Computed values

With r2SCAN+rVV10, we obtain for Hf$_{2}$PS$_{2}$ [R$\bar{3}$m, #166] a unscreened plasma energy of free electrons of 3.83 eV, a least unscreened plasma energy over polarisations of 1.07 eV, a lowest plasmon of 1.11 eV, an interband onset of 0.93 eV, a width of clear window above plasmon of 0.00 eV and a sunlight absorbed by an opaque piece of 59 %.